Computed values

hexagonal Co₃Ru₃Ge₂Si (P6̄2m, No. 189)
functional: WC
remark: doubtful: it includes the strain energy of another functional's geometry
formation energy referenced to the P6̄2m phases of Ru₆Ge₂Si and Co₆Ge₂Si: 32.23 meV per atom